polar orthorhombic (Pca21) Hf0.5Zr0.5O2 with Eu on 18.8% of the cation sites and compensating vacancies on 4.69% of the O sites (stress-free, one quasi-random Hf13Zr13Eu6O61 cell, uniform polarization reversal through the tetragonal structure) was studied in r2SCAN+rVV10 (remark: not checked against measurements; the polar phase is strongly distorted; a more distorted form of the stress-free polar phase is lower; the tetragonal structure is distorted; the reversed state isn't stable), where its barrier to reach the tetragonal phase equals 4.8 meV per formula unit.

A Ga atom (bonded to 4 O; 3.88 Å from the defect) at an O vacancy (charge 0; the missing O was bonded to 2 In, 1 Ga and 1 Zn; nearest metals In at 1.7 Å, In at 1.9 Å, Zn at 2.6 Å, Ga at 3.2 Å and Ga at 3.3 Å) in amorphous 5:1:3 indium-gallium-zinc oxide was studied in HSE06 on r2SCAN geometries (remark: such values missed their lab check; a learned potential made the glass), where its ⁷¹Ga quadrupolar coupling constant C_Q equals -11.5 MHz.

Within r2SCAN with a full core hole, an O atom (of a hydroxyl; neighbours Ga at 1.91 Å (which has 4 O), Ga at 1.97 Å (5 O); H at 0.999 Å; 1.0 Å from the defect) at interstitial H (charge +1; as a hydroxyl; nearest metals Ga at 2.3 Å, Ga at 2.4 Å, Ga at 2.5 Å, In at 3.1 Å and In at 3.2 Å) in a-InGaO (In:Ga = 1:5) (1 eV broadening, energy scale calibrated to ZnO's measured peak) (remark: such values missed their lab check; a learned potential made the glass) is found to have an oxygen K-edge photoabsorption onset (defined by σ reaching 0.25 Mb) of 534.18 eV, an O K-edge XAS centroid (528–548 eV) of 539.55 eV, a location of the 1st of 2 maxima in the O K-edge absorption cross-section of 536.0 eV and an O K-edge NEXAFS peak energy (2nd peak out of 2) of 539.1 eV.

Within ωB97X-D3(BJ), the gas-phase protolysis SiCl(CH3)3 + CH3SH → SiCl(CH3)2(SCH3) + CH4 is found to have a r(Si–S) for the bond formed in the first product of 2.11 Å, a Si-S Mayer BO (bond formed, product 1) of 1.17, a Hirshfeld stockholder charge on the first product's silicon atom of 0.34 e, a H-C bond length in the second product (bond formed by the reaction) of 1.10 Å and a Mayer bond order of the second product's new hydrogen–carbon bond of 1.00.

Within DD-r2SCAN, a chromium dopant on a germanium site (CrGe) in tetragonal GeO2 (net spin 2 μB at charge 0 and 3 μB at charge -1) (remark: such barriers missed their lab check, and real ones can be far lower) is found to have a classical barrier to electron trapping by the defect in charge state 0, from configuration-coordinate curves of 1.43 eV, a non-radiative electron-capture barrier by Marcus theory, starting from charge state 0 of 1.51 eV, a classical barrier for hole capture at charge state -1 (configuration-coordinate diagram) of 0.20 eV and an activation barrier for capture of a hole at charge -1, Marcus model of 0.18 eV.

An O atom (bonded to 1 In and 2 Ga; 2.12 Å from the defect) at an O vacancy (charge 0; the missing O was bonded to 1 In, 1 Ga and 2 Zn; nearest metals Ga at 1.7 Å, Zn at 2.0 Å, In at 2.4 Å, Zn at 2.5 Å and Ga at 3.2 Å) in amorphous 3:2:1 indium-gallium-zinc oxide was studied in LAK on r2SCAN geometries (remark: such values missed their lab check; a learned potential made the glass; the sign means little, as η is near 1), where its ¹⁷O NMR quadrupolar coupling parameter C_Q equals -5.00 MHz.

gaseous GaMeBr (name: bromo(methyl)gallium) was studied in binary-encounter-Bethe (BEB) theory on G0W0 levels//ωB97X-D3(BJ) (remark: not checked against measurements), where its k_ion (Maxwellian electrons, k_BT = 2 eV) equals 5.3e-16 m³/s, its k_ion (Maxwellian electrons, k_BT = 3 eV) equals 3.6e-15 m³/s, its k_ion (Maxwellian electrons, k_BT = 5 eV) equals 2e-14 m³/s and its k_ion (Maxwellian electrons, k_BT = 10 eV) equals 9e-14 m³/s.

the reaction CH3CH2I* → CH2CH2I* + H* on Ru(0001) precovered with 2.9 tmm per nm² (1.02 nm² cell, tmm: trimethylenemethane) was studied in harmonic transition-state theory on optB88-vdW//rev-vdW-DF2 (remark: the same calculation in rev-vdW-DF2 missed its lab check on clean surfaces' barriers; further bonds break past the saddle), where its log10 of the forward rate constant in s⁻¹ at 200 °C equals 1.2, its log10 of the forward rate constant in s⁻¹ at 300 °C equals 3.0, its log10 of the forward rate constant in s⁻¹ at 400 °C equals 4.3 and its log10 of the reactive sticking coefficient at 300 °C, neglecting site blocking by the layer equals -9.5.